- vacuum-separated ZrO2 (111) slab containing 6 cation layers and constructed from the monoclinic structure (space group P21/c), unpassivated, 1 Ti on Zr sites per 49 Å² surface cell, dopants in the top cation layer: r2SCAN+rVV10 (remark: not checked against measurements) solution energy (taking up rutile TiO2 and giving off monoclinic ZrO2) 0.093 eV per Ti, change on doping in the vacuum-level step (face near the dopants minus far face) 0.30 eV